Calculated properties

We ran DFT-PBEsol on PtCoO$_2$ [R$\bar{3}$m] and found that its Drude ħω_p (rms average over x, y and z) is 4.646 eV, its intraband plasma energy for polarisation parallel to the basal plane is 5.690 eV, its bare c-axis plasma frequency ω$_p$,c is 0.090 eV, its ⟨ρλ⟩ (orientational average) is 21.88 10⁻¹⁶ Ω m², its (ρλ)_ab is 14.59 10⁻¹⁶ Ω m² and its c-axis resistivity–mean free path product is 51640 10⁻¹⁶ Ω m².